First-principles data

Task: estimate the N12 result for SrRu$_{2}$O$_{6}$ (P-31m, trigonal) ((11-20) in-plane biaxial strain of +0.75%).
Answer: mean atomic volume 14 A^3/atom

Task: estimate the mTASK result for H$_{3}$PO$_{4}$ (Cm, monoclinic) (external pressure of 1 GPa) (remark: doubtful).
Answer: harmonic average of the effective mass of holes over crystal directions 3.532 m₀